{"compound": "MgAuZn2", "space_group": "#63", "method": "r²SCAN", "bulk modulus K [GPa]": 85}
{"compound": "Y2Sc3Rh2", "space_group": "#12", "method": "GGA-PBEsol", "bulk modulus K [GPa]": 71}
{"compound": "ScRuP", "space_group": "P-62m", "method": "r²SCAN", "bulk modulus K [GPa]": 186}
{"compound": "Al2SeO6", "space_group": "#58", "method": "r2SCAN+rVV10", "bulk modulus K [GPa]": 181}
{"compound": "LiHf2N3", "space_group": "#63", "method": "r²SCAN", "bulk modulus K [GPa]": 132}
{"compound": "CsBaBi", "space_group": "#62", "method": "r2SCAN+rVV10", "bulk modulus K [GPa]": 17}
{"compound": "Y5Zn2Bi", "space_group": "#140", "method": "r2SCAN+rVV10", "bulk modulus K [GPa]": 60}
{"compound": "Ba2PtO3", "space_group": "#44", "method": "r²SCAN", "bulk modulus K [GPa]": 100}
{"compound": "Ca2HfO4", "space_group": "Pbam", "method": "r2SCAN+rVV10", "bulk modulus K [GPa]": 140}
{"compound": "B1 neodymium monotelluride", "method": "r2SCAN+rVV10", "bulk modulus K [GPa]": 65}
{"compound": "CaBN", "space_group": "#63", "method": "r²SCAN", "bulk modulus K [GPa]": 105}
{"compound": "Ta3S4", "space_group": "#176", "method": "r2SCAN+rVV10", "bulk modulus K [GPa]": 108}
{"compound": "Y4N2Te2S", "space_group": "#12", "method": "r²SCAN", "bulk modulus K [GPa]": 68}
{"compound": "InIrO4", "space_group": "#14", "method": "r2SCAN+rVV10", "bulk modulus K [GPa]": 209}
{"compound": "NiZnGa4", "space_group": "#140", "method": "r²SCAN", "bulk modulus K [GPa]": 97}
{"compound": "NaAgBi", "space_group": "#187", "method": "r2SCAN+rVV10", "bulk modulus K [GPa]": 43}